Calculated properties

InGa5Sb6 [Pmm2] | GGA-PBEsol | shear modulus (Hill average) 27.23 GPa | Young's modulus (Hill average) 68.96 GPa | Poisson's ratio (Hill average) 0.266 | Vickers hardness (empirical estimate) 4.112 GPa | longitudinal speed of sound in a polycrystal 3.909 km/s | transverse speed of sound in a polycrystal 2.206 km/s